Computed values

Compound & Case & Functional & Remark & V_O filling energy per ½N$_{2}$ (charge 0 vacant, -1 occupied, ε$_{F}$ at the CBM, negative if energy is released) [eV] & V_O filling energy per ½N$_{2}$ (charge +2 vacant, -1 occupied, ε$_{F}$ at the CBM, negative if energy is released) [eV] \\
\hline
one N atom replacing one O atom in a-InGaZnO$_{4}$ at a reduced density of 5.53 g/cm³ & O site with d(O–Ga) = 1.85 Å and d(O–Zn) = 1.87, 1.97 Å in the defect-free cell & r2SCAN meta-GGA & a learned potential made the glass; not checked against measurements, and a related check on crystals missed; one site in one model; in a larger cell the conduction band may take its electrons & 1.15 & 1.98 \\